We ran WC on Mo2ZrHf (P4/mmm, no. 123) (keeping the HfTaMo2 lattice) and found that its DOS near EF (about ±0.2 eV) is 1.508 states/eV per atom and its ⟨vF⟩ is 4.237 10⁵ m/s.
We ran PET-OMAD-S (machine-learned potential) on Cd2Zn3BeS4Se2 (P1, no. 1) and found that its formation energy is -0.75 eV/atom.